First-principles data

At the DFT-r2SCAN level, Ta3CN in P63mc shows a density of 15.18 g/cc, a cohesive energy of 8.10 eV atom⁻¹ and a total density of states (TDOS) at E_F of 0.137 per eV per atom.
According to r2SCAN+rVV10, TlI₅ in P1̄ has a density of 5.27 g/cc and a cohesive energy of 1.80 eV atom⁻¹.
According to DFT-r2SCAN, BiTaOF₆ in P2₁/m has a density of 6.77 g/cc and a cohesive energy of 5.07 eV atom⁻¹.
At the r2SCAN+rVV10 level, RhPb₂ in I4/mcm shows a density of 13.10 g/cc, an energy above the convex hull of competing phases of -4 meV atom⁻¹, a cohesive energy of 4.10 eV atom⁻¹ and a total density of states (TDOS) at E_F of 0.49 per eV per atom.
At the rev-vdW-DF2 level, NbBr2F2 in Cmmm shows a density of 4.45 g/cc.
In experiments on K3BAs2 (C2/c), the density is 2.464 g/cm³ (monoclinic, calculated from X-ray cell). At the DFT-r2SCAN level, K3BAs2 in C2/c shows a density of 2.48 g/cc, an energy above the convex hull of competing phases of -27 meV atom⁻¹ and a cohesive energy of 2.92 eV atom⁻¹.
At the r2SCAN+rVV10 level, NH3OF4 in P1 shows a density of 1.96 g/cc, an energy above the convex hull of competing phases of -10 meV atom⁻¹ and a cohesive energy of 3.32 eV atom⁻¹.
At the r2SCAN+rVV10 level, Tl2SeI2Br4 in I4/m shows a density of 5.99 g/cc, an energy above the convex hull of competing phases of 18 meV atom⁻¹ and a cohesive energy of 2.28 eV atom⁻¹.
At the r2SCAN+rVV10 level, BaPbGeI₄ in P2/m shows a density of 4.71 g/cc, an energy above the convex hull of competing phases of 315 meV atom⁻¹, a cohesive energy of 3.07 eV atom⁻¹ and a total density of states (TDOS) at E_F of 0.07 per eV per atom.
According to DFT-r2SCAN, Mg₉NiCu₈Sn₉ in I4̄m2 (ISPIN = 1) has a density of 5.83 g/cc, a cohesive energy of 3.18 eV atom⁻¹ and a total density of states (TDOS) at E_F of 0.346 per eV per atom.
As measured, Pb2Al2O5 (cubic) has a density of 6650 kg/m³. At the DFT-r2SCAN level, Pb₂Al₂O₅ in C2/c shows a density of 6.48 g/cc, an energy above the convex hull of competing phases of 98 meV atom⁻¹ and a cohesive energy of 5.30 eV atom⁻¹.
At the r2SCAN+U level, La₂NiCoO₆ in R3̄ shows a density of 7.13 g/cc and an energy above the convex hull of competing phases of -13 meV atom⁻¹.
At the DFT-r2SCAN level, Th₂Mo₂C₃ in C2/m shows a density of 10.21 g/cc, an energy above the convex hull of competing phases of 39 meV atom⁻¹, a cohesive energy of 6.91 eV atom⁻¹ and a total density of states (TDOS) at E_F of 0.30 per eV per atom.
At the DFT (LDA) level, Y₃Au₂ in P4/mbm shows a density of 9.30 g/cc and a total density of states (TDOS) at E_F of 1.10 per eV per atom.
In the lab, ZnIn2S4 ((III)a layered polytype, R3m) shows a density of 4.42 g/cm³. According to r2SCAN+rVV10, hexagonal ZnIn₂S₄ in P6₃mc has a density of 4.42 g/cc, an energy above the convex hull of competing phases of 79 meV atom⁻¹ and a cohesive energy of 3.51 eV atom⁻¹.
At the r2SCAN+rVV10 level, Li₂Hg₂Te₃ in Imm2 shows a density of 6.41 g/cc, an energy above the convex hull of competing phases of 37 meV atom⁻¹ and a cohesive energy of 2.31 eV atom⁻¹.
According to r2SCAN+rVV10, Be(N3)Cl in P2/c has a density of 1.99 g/cc, an energy above the convex hull of competing phases of 298 meV atom⁻¹ and a cohesive energy of 4.37 eV atom⁻¹.
According to DFT-r2SCAN, NdTiO₂N in P2₁/c (ISPIN = 1) has a density of 6.57 g/cc and a total density of states (TDOS) at E_F of 0.016 per eV per atom.
According to rev-vdW-DF2, HfGePo in P4/nmm has a density of 10.40 g/cc, an energy above the convex hull of competing phases of -12 meV atom⁻¹ and a total density of states (TDOS) at E_F of 0.23 per eV per atom.
At the DFT-r2SCAN level, LuHfO₃F in P2₁ shows a density of 9.53 g/cc, an energy above the convex hull of competing phases of 44 meV atom⁻¹ and a cohesive energy of 7.28 eV atom⁻¹.
At the DFT-r2SCAN level, AuGa₄ in Im3̄m shows a density of 7.33 g/cc, an energy above the convex hull of competing phases of 361 meV atom⁻¹, a cohesive energy of 2.73 eV atom⁻¹ and a total density of states (TDOS) at E_F of 0.42 per eV per atom.
According to r2SCAN+D4, Cd₂SCl₂ in P3m1 has a density of 4.36 g/cc.
At the r2SCAN+U+rVV10 level, Rb₂MnVBr₆ in P2₁/c shows a density of 4.27 g/cc and an energy above the convex hull of competing phases of 36 meV atom⁻¹.
At the DFT-r2SCAN level, LuCo₂Si₂ in I4/mmm shows a density of 8.34 g/cc, an energy above the convex hull of competing phases of -90 meV atom⁻¹, a cohesive energy of 5.37 eV atom⁻¹ and a total density of states (TDOS) at E_F of 0.39 per eV per atom.
At the r2SCAN+rVV10 level, Ba2HfO4 in I4/mmm shows a density of 7.42 g/cc, an energy above the convex hull of competing phases of -8 meV atom⁻¹ and a cohesive energy of 6.71 eV atom⁻¹.
At the DFT-r2SCAN level, CuPt-type PtAg shows a density of 15.70 g/cc, a cohesive energy of 4.36 eV atom⁻¹ and a total density of states (TDOS) at E_F of 0.39 per eV per atom.
At the DFT-r2SCAN level, VCrH₃ in Cmme shows a density of 4.66 g/cc, a cohesive energy of 3.14 eV atom⁻¹ and a total density of states (TDOS) at E_F of 0.321 per eV per atom.
According to r2SCAN+rVV10, Na₂ThSb₂ in P3̄m1 has a density of 5.53 g/cc, an energy above the convex hull of competing phases of 30 meV atom⁻¹ and a cohesive energy of 3.63 eV atom⁻¹.
According to r2SCAN+rVV10, NaZnP in P2₁3 has a density of 3.23 g/cc, an energy above the convex hull of competing phases of 84 meV atom⁻¹ and a cohesive energy of 2.57 eV atom⁻¹.
At the r2SCAN+rVV10 level, BiPtI in P4/nmm shows a density of 10.40 g/cc, an energy above the convex hull of competing phases of 80 meV atom⁻¹, a cohesive energy of 3.64 eV atom⁻¹ and a total density of states (TDOS) at E_F of 0.29 per eV per atom.
According to r2SCAN+rVV10, PbBiTe4 in P2/m has a density of 7.60 g/cc, an energy above the convex hull of competing phases of 156 meV atom⁻¹, a cohesive energy of 2.73 eV atom⁻¹ and a total density of states (TDOS) at E_F of 0.53 per eV per atom.
At the DFT-r2SCAN level, Ni₃PtBe₄ in Im3̄m shows a density of 8.95 g/cc, a cohesive energy of 4.88 eV atom⁻¹ and a total density of states (TDOS) at E_F of 0.353 per eV per atom.